SnGe6C (P3m1) was studied in DFT (LDA), where its density of states within about 0.2 eV of the Fermi level equals 0.165 states/eV per atom.